First-principles data

Calculations on MnS6F2 in C2/m (-3.6% biaxial strain in the (010) plane) with r2SCAN+rVV10 yield a maximum atom-resolved spin moment of 4.526 μ_B, a strain energy per atom of 15.57 meV per atom and an average in-plane stress (tensile positive) of -3.748 GPa. Calculations on Tl2FeSe2 in Ibam with HSE06 (remark: not the ground state) yield a maximum atom-resolved spin moment of 3.522 μ_B. With HSE06, we obtain for CdMnSSe in Pmm2 (on the lattice of CdZnSSe) a maximum atom-resolved spin moment of 4.477 μ_B. With HSE06, we obtain for Ba4CuNiF12 in C2/m a maximum atom-resolved spin moment of 1.779 μ_B. Calculations on FeTlO3 in R-3 (+2.25% shear strain between [1-100] and [11-20]) with AK13 yield a maximum atom-resolved spin moment of 2.419 μ_B. Calculations on CrAsSiO in Pmmn (spins parallel) with HSE06 yield a maximum atom-resolved spin moment of 3.585 μ_B. Calculations on RuF2I2 in Cmmm with PBE0 (remark: doubtful: the result may have an error that comes from the set-up or the analysis) yield a maximum atom-resolved spin moment of 1.336 μ_B. Calculations on KNiGaF6 in P312 (spins up-up-down) with LDA (VWN) yield a maximum atom-resolved spin moment of 1.662 μ_B and a total energy relative to the ferromagnetically initialised calculation of -0.747 meV per Ni atom.